HSE06 hybrid DFT predicts that germanium replacing gallium (site 3 of 3) in ScRh6Ga5 [C2/m] (1 in 15) has an electronic density of states near the Fermi level (within about 0.4 eV) of 0.294 states/eV per atom.
GAM predicts that the neutral oxygen interstitial in YAl6 [P4/nbm] (28-atom cell) has an electronic density of states near the Fermi level (within about 0.4 eV) of 0.303 states/eV per atom.